formula & symmetry & theory & result \\
\hline
intermetallic Fe$_4$Rh$_5$ & I4/mmm, #139 & r2SCAN & density of states at the Fermi energy 0.81 per eV per atom \\
Pb$_2$O$_5$S & C2/m, #12 & HSE06 & calculated E$_g$^dir 4.50 eV; calculated E$_{gap}$ with SO coupling 4.16 eV; calculated direct band gap with SOC 4.32 eV \\
intermetallic MgPt$_2$ & I4$_1$/amd, #141 & r2SCAN & worst-axis resistivity scaling figure of merit ρ$_0$ × λ 22.1 ×10⁻¹⁶ Ω m² \\
Ca2NiOsO6 & P21/c & r2SCAN+U & Ca-3d N(E$_F$) per eV per Ca atom 0.031; Ni-3d N(E$_F$) per eV per Ni atom 0.059; Os-5d N(E$_F$) per eV per Os atom 1.08; O-2p N(E$_F$) per eV per O atom 0.19 \\
NaHS$_3$ & P2$_1$, #4 & r2SCAN & conduction-band effective mass 0.83 m₀ \\
CaYbInSe4 & Pnma & r2SCAN+rVV10 & hole eff. mass (b direction) 2.6 m₀; c-axis hole effective mass 2.6 m₀; a-axis hole effective mass 3.4 m₀ \\
Fr2LiEuAt6 & Fm-3m & r2SCAN+rVV10 & calculated E$_{gap}$ with SO coupling 0.00 eV \\
intermetallic Sc$_2$FeRu$_3$ & R-3m, #166 & r2SCAN & d ln M/d ln V 1.12; bulk modulus under hydrostatic loading 177 GPa \\
ytterbium aluminum boride (YbAlB$_4$) & Cmmm, #65 & r2SCAN & DOS at the Fermi level (SOC included) 0.46 per eV per atom \\
intermetallic Pd$_4$Au$_3$Zn$_2$ & C2/m, #12 & r2SCAN & density of states at the Fermi energy 0.27 per eV per atom \\
Ba3Ag2 & I4/mmm & r2SCAN+rVV10 & reflectance (λ = 450 nm) 47 %; reflectance (λ = 550 nm) 32 %; reflectance (λ = 633 nm) 38 %; reflectance (λ = 650 nm) 41 % \\
AuFr$_2$OH & P2$_1$/m, #11 & r2SCAN+rVV10 & absolute value of the nuclear quadrupole coupling constant of hydrogen 0.302 MHz; highest-frequency H NQR line 0.227 MHz \\